Computed values

[r2SCAN+U] Rb3BaNi2F9 in #164: shortest Ni–F distance = 1.98 Å, shortest Ba–F distance = 2.53 Å, shortest Rb–F distance = 2.82 Å
[r²SCAN] BaPd9Ge2 in #141: real permittivity ε′ at 633 nm = -5.3, absorptive part ε_2 of the complex permittivity for 633 nm light = 23